According to DFT-PBE, monoclinic Y2TaNbO8 [P2, #3] (at 8 GPa) has a longest center-to-vertex distance in the O coordination polyhedron of 1.968 Å and a ΔV/V_0 of -4.930 %. According to DFT-PBE, monoclinic ZrTiN2O [Cc, #9] ((001) plane strained biaxially by -1%) has a longest center-to-vertex distance in the O coordination polyhedron of 2.221 Å and a strain along the (001) plane normal of 1.000 %. According to DFT-PBEsol, Al2TaNbO8 [Cm] (+1% uniaxial strain along [100]) has a longest center-to-vertex distance in the O coordination polyhedron of 2.000 Å and a mean transverse normal strain of -0.332 %. At the DFT-PBEsol level, monoclinic Si2CO6 [C2, #5] (at 10 GPa) shows a longest center-to-vertex distance in the O coordination polyhedron of 1.605 Å and a ΔV/V_0 of -9.791 %. According to DFT-PBEsol, monoclinic Ag3Cu5O4 [Cm, #8] (+0.8% strain applied along the [001] axis) has a longest center-to-vertex distance in the O coordination polyhedron of 1.840 Å and a mean transverse normal strain of -0.403 %. According to DFT-PBEsol, HfZr3O8 [Pmm2] (+2.4% uniaxial strain along [001]) has a longest center-to-vertex distance in the O coordination polyhedron of 2.656 Å and a mean transverse normal strain of -0.245 %. According to DFT-PBEsol, monoclinic H2CdO2 [Cm, #8] (+1% strain applied along the [100] axis) (remark: doubtful) has a longest center-to-vertex distance in the O coordination polyhedron of 1.016 Å. According to DFT-PBE, Th2S3-type titanium sesquioxide [Pnma, #62] ((001) plane strained biaxially by +3%) has a longest center-to-vertex distance in the O coordination polyhedron of 2.245 Å and a strain along the (001) plane normal of -2.211 %. According to DFT-PBEsol, orthorhombic scandium tantalate (ScTaO4) [Cmc2_1, #36] has a longest center-to-vertex distance in the O coordination polyhedron of 2.196 Å. At the DFT-PBEsol level, triclinic Na4TeO5 [P-1, #2] ((001) plane strained biaxially by +2.4%) shows a longest center-to-vertex distance in the O coordination polyhedron of 2.086 Å and a strain along the (001) plane normal of -1.028 %. At the DFT-r2SCAN level, monoclinic ordered Zr0.25Ti0.75O2 [P2, #3] (+1.6% strain applied along the [001] axis) shows a longest center-to-vertex distance in the O coordination polyhedron of 2.195 Å and a mean transverse normal strain of -0.486 %. At the DFT-PBEsol level, M'-type gadolinium tantalate ((100) plane strained biaxially by +1.5%) shows a longest center-to-vertex distance in the O coordination polyhedron of 1.996 Å and a strain along the (100) plane normal of -1.113 %. At the DFT-r2SCAN level, monoclinic Nb3WO8 [C2/m, #12] ((001) plane strained biaxially by -1.5%) shows a longest center-to-vertex distance in the O coordination polyhedron of 2.088 Å and a strain along the (001) plane normal of 1.732 %. According to DFT-PBEsol, orthorhombic Pb4HfZrSn2O12 [Amm2, #38] has a longest center-to-vertex distance in the O coordination polyhedron of 2.206 Å. At the DFT-PBEsol level, orthorhombic Ce2HfO6 [Immm, #71] (+3% strain applied along the [100] axis) shows a longest center-to-vertex distance in the O coordination polyhedron of 2.823 Å and a mean transverse normal strain of -0.945 %. At the DFT (LDA) level, orthorhombic TiSi2O6 [C222, #21] ((100) plane strained biaxially by -2.4%) shows a longest center-to-vertex distance in the O coordination polyhedron of 1.779 Å and a strain along the (100) plane normal of 2.473 %. According to DFT-PBEsol, monoclinic La2TaAsO8 [Cm, #8] ((001) plane strained biaxially by -3%) has a longest center-to-vertex distance in the O coordination polyhedron of 1.983 Å and a strain along the (001) plane normal of 4.231 %. At the DFT-PBE level, In2GeSiO7 [Cm] (-2.4% biaxial strain in the (010) plane) shows a longest center-to-vertex distance in the O coordination polyhedron of 1.774 Å and a strain along the (010) plane normal of 2.736 %. At the DFT-PBEsol level, orthorhombic LaScAl2O6 [Imm2, #44] shows a longest center-to-vertex distance in the O coordination polyhedron of 2.140 Å. According to DFT-PBEsol, orthorhombic Pb2HfTiO6 [Pmm2, #25] ((001) plane strained biaxially by +1%) (remark: doubtful) has a longest center-to-vertex distance in the O coordination polyhedron of 2.185 Å. At the DFT-PBE level, orthorhombic ordered Ge0.5Si0.5O2 [Cmmm, #65] (+1% strain applied along the [100] axis) shows a longest center-to-vertex distance in the O coordination polyhedron of 1.961 Å and a mean transverse normal strain of -0.109 %. According to DFT-PBEsol, monoclinic cadmium metastannate (CdSnO3) [C2/m, #12] ((100) plane strained biaxially by +2.4%) has a longest center-to-vertex distance in the O coordination polyhedron of 2.262 Å and a strain along the (100) plane normal of -1.548 %. At the PBE+D3(BJ) level, orthorhombic CdSn5O6 [Pmm2, #25] ((001) plane strained biaxially by -3%) shows a longest center-to-vertex distance in the O coordination polyhedron of 2.687 Å and a strain along the (001) plane normal of 1.376 %. According to rev-vdW-DF2, orthorhombic ditungsten pentoxide (W2O5) [Cmmm, #65] has a longest center-to-vertex distance in the O coordination polyhedron of 2.186 Å.